DFT results

DFT-PBEsol run on Cu (#225), tin impurity atom on the (111) facet, non-reconstructed (557) slab, (100)-type close-packed steps, terraces 12.4 Å across, Sn_ad in a terrace hcp site, line density 1/(7.6 Å) parallel to the step (remark: not checked against measurements; on a coarse k-mesh) finished: energy above its best site as an adatom on the terrace = 0.00 eV
DFT-PBEsol run on Ru (#194), tin impurity atom on the (0001) facet, (01-19) vicinal, no reconstruction, terraces averaging 10.5 Å in width separated by alternating A- and B-type steps, for the close-packed A-step with a square microfacet, coverage of one Sn per 8.1 Å of step, Sn adatom in a threefold fcc hollow of the terrace (remark: not checked against measurements; on a coarse k-mesh) finished: energy above its best site as an adatom on the terrace = 0.10 eV